Computed values

| Compound | Space group | Case | Functional | Remark | Result |
|---|---|---|---|---|---|
| wurtzite ZnO | - | nearest-neighbor Ag_Zn–V_O pair, lowest formation energy configuration for each q | HSEsol | not checked against measurements | lowest principal elastic dipole moment at charge +2 and E_F = E_v (positive sign: defect expands the lattice) 11.4 eV; median eigenvalue of P_ij for q = +2 and E_F = E_v (positive = lattice expansion) 16.9 eV; P_1 in the +2 charge state for E_F = E_v (elastic dipole principal values ordered P_1 ≥ P_2 ≥ P_3, positive for dilatation of the crystal) 22.0 eV |
| 2H-AlN | - | nearest-neighbor Ca_Al–Hᵢ pair, lowest formation energy configuration for each q | DFT (r2SCAN) | the pair may not be bound; not checked against measurements | lowest principal elastic dipole moment at charge -2 and E_F = E_v (positive sign: defect expands the lattice) 7.6 eV; median eigenvalue of P_ij for q = -2 and E_F = E_v (positive = lattice expansion) 29.0 eV; P_1 in the -2 charge state for E_F = E_v (elastic dipole principal values ordered P_1 ≥ P_2 ≥ P_3, positive for dilatation of the crystal) 30.5 eV |
| zinc-blende GaP | F-43m | Ga on P's site, in its lowest form at each charge | DD-r2SCAN | not checked against measurements | lowest principal elastic dipole moment at charge -1 and E_F = E_v (positive sign: defect expands the lattice) 0.0 eV; median eigenvalue of P_ij for q = -1 and E_F = E_v (positive = lattice expansion) 6.6 eV; P_1 in the -1 charge state for E_F = E_v (elastic dipole principal values ordered P_1 ≥ P_2 ≥ P_3, positive for dilatation of the crystal) 6.6 eV |
| periclase (MgO) | - | nearest-neighbor Al_Mg–Na_Mg pair, lowest formation energy configuration for each q | DD-r2SCAN | not checked against measurements | lowest principal value of the force dipole tensor at defect charge q = 0 (positive when it dilates the crystal) -0.8 eV; intermediate eigenvalue of the elastic dipole tensor in charge state 0 (positive for lattice expansion) 0.7 eV; largest principal value of the elastic dipole tensor in charge state 0 (positive for lattice expansion) 1.4 eV |
| theta-Al₂O₃ | - | nearest-neighbor Ga_Al–V_O pair, lowest formation energy configuration for each q | hybrid DFT (HSE06) | not checked against measurements | lowest principal value of the force dipole tensor at defect charge q = 0 (positive when it dilates the crystal) -5.7 eV; intermediate eigenvalue of the elastic dipole tensor in charge state 0 (positive for lattice expansion) 1.5 eV; largest principal value of the elastic dipole tensor in charge state 0 (positive for lattice expansion) 3.0 eV |
| wurtzite GaN | P63mc | Li on Ga's site next to interstitial Li, in its lowest form at each charge | HSEsol | not checked against measurements | lowest principal elastic dipole moment at charge -1 and E_F = E_v (positive sign: defect expands the lattice) 3.6 eV; median eigenvalue of P_ij for q = -1 and E_F = E_v (positive = lattice expansion) 4.2 eV; P_1 in the -1 charge state for E_F = E_v (elastic dipole principal values ordered P_1 ≥ P_2 ≥ P_3, positive for dilatation of the crystal) 6.7 eV |
| 4H-SiC | P6₃mc | nearest-neighbor Be_Si–Cl_C pair, lowest formation energy configuration for each q | DD-r2SCAN | not checked against measurements | lowest principal value of the force dipole tensor at defect charge q = 0 (positive when it dilates the crystal) 11.0 eV; intermediate eigenvalue of the elastic dipole tensor in charge state 0 (positive for lattice expansion) 11.3 eV; largest principal value of the elastic dipole tensor in charge state 0 (positive for lattice expansion) 13.9 eV |
| rutile GeO2 | P42/mnm | interstitial Fe, in the lowest form on its migration path | hybrid DFT (HSE06) | the supercell may bias an open shell's anisotropy; not checked against measurements | lowest principal elastic dipole moment at charge +2 and E_F = E_v (positive sign: defect expands the lattice) 7.9 eV; median eigenvalue of P_ij for q = +2 and E_F = E_v (positive = lattice expansion) 14.9 eV; P_1 in the +2 charge state for E_F = E_v (elastic dipole principal values ordered P_1 ≥ P_2 ≥ P_3, positive for dilatation of the crystal) 31.8 eV |
| BN | F-43m | S on N's site next to Si on B's site, in its lowest form at each charge | hybrid DFT (HSE06) | the pair may not be bound; not checked against measurements | lowest principal elastic dipole moment at charge +2 and E_F = E_v (positive sign: defect expands the lattice) 38.7 eV; median eigenvalue of P_ij for q = +2 and E_F = E_v (positive = lattice expansion) 43.5 eV; P_1 in the +2 charge state for E_F = E_v (elastic dipole principal values ordered P_1 ≥ P_2 ≥ P_3, positive for dilatation of the crystal) 43.5 eV |
| HfZrO₄ | Pc | nearest-neighbor La_Zr–Hᵢ pair, ordered alloy, ground-state structure in each charge state | DD-r2SCAN | not checked against measurements | lowest principal elastic dipole moment at charge -2 and E_F = E_v (positive sign: defect expands the lattice) 14.2 eV; median eigenvalue of P_ij for q = -2 and E_F = E_v (positive = lattice expansion) 19.3 eV; P_1 in the -2 charge state for E_F = E_v (elastic dipole principal values ordered P_1 ≥ P_2 ≥ P_3, positive for dilatation of the crystal) 33.4 eV |
| ZrSiO₄ | I4₁/amd | nearest-neighbor F_O–V_O pair, lowest formation energy configuration for each q | hybrid DFT (HSE06) | not checked against measurements | lowest principal elastic dipole moment at charge -1 and E_F = E_v (positive sign: defect expands the lattice) -3.0 eV; median eigenvalue of P_ij for q = -1 and E_F = E_v (positive = lattice expansion) -1.7 eV; P_1 in the -1 charge state for E_F = E_v (elastic dipole principal values ordered P_1 ≥ P_2 ≥ P_3, positive for dilatation of the crystal) 5.0 eV |
| c-In₂O₃ | - | nearest-neighbor Zr_In–Oᵢ pair, lowest formation energy configuration for each q | DFT (r2SCAN) | not checked against measurements | lowest principal elastic dipole moment at charge +1 and E_F = E_v (positive sign: defect expands the lattice) 5.6 eV; median eigenvalue of P_ij for q = +1 and E_F = E_v (positive = lattice expansion) 6.6 eV; P_1 in the +1 charge state for E_F = E_v (elastic dipole principal values ordered P_1 ≥ P_2 ≥ P_3, positive for dilatation of the crystal) 10.9 eV |
| HfSiO₄ | I4₁/amd | nearest-neighbor Si_Hf–Hᵢ pair, lowest formation energy configuration for each q | DD-r2SCAN | not checked against measurements | lowest principal elastic dipole moment at charge -1 and E_F = E_v (positive sign: defect expands the lattice) 8.1 eV; median eigenvalue of P_ij for q = -1 and E_F = E_v (positive = lattice expansion) 14.0 eV; P_1 in the -1 charge state for E_F = E_v (elastic dipole principal values ordered P_1 ≥ P_2 ≥ P_3, positive for dilatation of the crystal) 18.0 eV |
| monoclinic ZrO₂ | P2₁/c | nearest-neighbor Cl_O–Ta_Zr pair, lowest formation energy configuration for each q | DD-r2SCAN | the supercell may bias an open shell's anisotropy; not checked against measurements | lowest principal elastic dipole moment at charge +1 and E_F = E_v (positive sign: defect expands the lattice) -5.7 eV; median eigenvalue of P_ij for q = +1 and E_F = E_v (positive = lattice expansion) 0.3 eV; P_1 in the +1 charge state for E_F = E_v (elastic dipole principal values ordered P_1 ≥ P_2 ≥ P_3, positive for dilatation of the crystal) 17.1 eV |
| monoclinic Ga₂O₃ | - | nearest-neighbor Be_Ga–Ti_Ga pair, lowest formation energy configuration for each q | DFT (r2SCAN) | the supercell may bias an open shell's anisotropy; not checked against measurements | lowest principal elastic dipole moment at charge -1 and E_F = E_v (positive sign: defect expands the lattice) -5.6 eV; median eigenvalue of P_ij for q = -1 and E_F = E_v (positive = lattice expansion) -3.7 eV; P_1 in the -1 charge state for E_F = E_v (elastic dipole principal values ordered P_1 ≥ P_2 ≥ P_3, positive for dilatation of the crystal) -3.2 eV |
| cubic Sc2O3 | Ia-3 | N on O's site next to interstitial H, in its lowest form at each charge | DD-r2SCAN | the pair may not be bound; the supercell may bias an open shell's anisotropy; not checked against measurements | lowest principal elastic dipole moment at charge +3 and E_F = E_v (positive sign: defect expands the lattice) 5.5 eV; median eigenvalue of P_ij for q = +3 and E_F = E_v (positive = lattice expansion) 10.9 eV; P_1 in the +3 charge state for E_F = E_v (elastic dipole principal values ordered P_1 ≥ P_2 ≥ P_3, positive for dilatation of the crystal) 17.5 eV |
| ZB GaAs | - | nearest-neighbor Cu_Ga–S_As pair, lowest formation energy configuration for each q | DFT (r2SCAN) | - | lowest principal value of the force dipole tensor at defect charge q = 0 (positive when it dilates the crystal) -8.4 eV; intermediate eigenvalue of the elastic dipole tensor in charge state 0 (positive for lattice expansion) -2.7 eV; largest principal value of the elastic dipole tensor in charge state 0 (positive for lattice expansion) -2.5 eV |
| B1 TaC | - | nearest-neighbor Nb_Ta–V_Ta pair, lowest-energy state along the hop path | DFT (PBEsol) | a rival form or path lies close; not checked against measurements | algebraically smallest eigenvalue of P_ij, the elastic dipole tensor (positive if the crystal expands) -5.6 eV; P_2, elastic dipole tensor eigenvalue with P_1 ≤ P_2 ≤ P_3 (positive for expansion) -5.1 eV; maximum eigenvalue of the elastic dipole tensor P_ij (positive = expansive) -5.1 eV |
| cassiterite (SnO₂) | - | nearest-neighbor Al_Sn–Ta_Sn pair, lowest formation energy configuration for each q | hybrid DFT (HSE06) | not checked against measurements | lowest principal value of the force dipole tensor at defect charge q = 0 (positive when it dilates the crystal) -18.4 eV; intermediate eigenvalue of the elastic dipole tensor in charge state 0 (positive for lattice expansion) -13.7 eV; largest principal value of the elastic dipole tensor in charge state 0 (positive for lattice expansion) -9.5 eV |
| HfO2 | Pca21 | C on O's site next to N on O's site, in its lowest form at each charge | hybrid DFT (HSE06) | not checked against measurements | lowest principal elastic dipole moment at charge +3 and E_F = E_v (positive sign: defect expands the lattice) 2.9 eV; median eigenvalue of P_ij for q = +3 and E_F = E_v (positive = lattice expansion) 12.5 eV; P_1 in the +3 charge state for E_F = E_v (elastic dipole principal values ordered P_1 ≥ P_2 ≥ P_3, positive for dilatation of the crystal) 15.1 eV |
| diamond (C) | - | nearest-neighbor Be_C–Be_C pair, lowest formation energy configuration for each q | DFT (r2SCAN) | - | lowest principal value of the force dipole tensor at defect charge q = 0 (positive when it dilates the crystal) 1.9 eV; intermediate eigenvalue of the elastic dipole tensor in charge state 0 (positive for lattice expansion) 25.6 eV; largest principal value of the elastic dipole tensor in charge state 0 (positive for lattice expansion) 25.6 eV |
| CuAu-type InGaAs₂ | - | nearest-neighbor Sn_In–V_In pair, ordered alloy, ground-state structure in each charge state | DD-r2SCAN | not checked against measurements | lowest principal elastic dipole moment at charge -2 and E_F = E_v (positive sign: defect expands the lattice) -12.6 eV; median eigenvalue of P_ij for q = -2 and E_F = E_v (positive = lattice expansion) -12.4 eV; P_1 in the -2 charge state for E_F = E_v (elastic dipole principal values ordered P_1 ≥ P_2 ≥ P_3, positive for dilatation of the crystal) -5.9 eV |
| wurtzite BeO | P6₃mc | Sᵢ, lowest-energy state along the hop path | hybrid DFT (HSE06) | not checked against measurements | lowest principal elastic dipole moment at charge -2 and E_F = E_v (positive sign: defect expands the lattice) 41.6 eV; median eigenvalue of P_ij for q = -2 and E_F = E_v (positive = lattice expansion) 42.6 eV; P_1 in the -2 charge state for E_F = E_v (elastic dipole principal values ordered P_1 ≥ P_2 ≥ P_3, positive for dilatation of the crystal) 50.1 eV |
| α-quartz SiO₂ | - | nearest-neighbor N_O–Liᵢ pair, lowest formation energy configuration for each q | hybrid DFT (HSE06) | the supercell may bias an open shell's anisotropy; not checked against measurements | lowest principal elastic dipole moment at charge +1 and E_F = E_v (positive sign: defect expands the lattice) -0.5 eV; median eigenvalue of P_ij for q = +1 and E_F = E_v (positive = lattice expansion) 2.1 eV; P_1 in the +1 charge state for E_F = E_v (elastic dipole principal values ordered P_1 ≥ P_2 ≥ P_3, positive for dilatation of the crystal) 3.0 eV |